Computed values

Compound & Case & Method & Remark & Energy as two hydroxyls less that as the whole molecule [eV] \\
\hline
one H₂O added to a-Ga-Zn-O (Ga:Zn = 1:2), either as a molecule or as 2 OH & at a site beside a void where it rests at charge 0 as two hydroxyls, with O bonded to Zn at 1.98 Å, Zn at 2.00 Å, Zn at 2.11 Å, and O bonded to Zn at 1.89 Å, Zn at 1.94 Å, Zn at 2.22 Å & HSE06 (relaxed in HSE06) & a learned potential made the glass; not checked against measurements, and a related check on crystals missed; one site in one model & -0.72 \\